[HISS] near-interface Sn_Ga plus H in an a-Al₂O₃/a-InGaZnO₄ stack, 6.9 Å into the a-InGaZnO₄ from interface 1 (remark: one site in one model; shallow levels aren't counted; includes a wider rearrangement of the stack): lowest-formation-energy charge state across the whole amorphous InGaZnO₄ band gap = 2 e
[r2SCAN meta-GGA] Sn-on-Ga substitutional defect near the amorphous SiO₂/amorphous InGaZnO₄ heterointerface, 0.2 Å into the a-InGaZnO₄ from interface 1 (remark: one site in one model; shallow levels aren't counted): lowest-formation-energy charge state across the whole amorphous InGaZnO₄ band gap = 1 e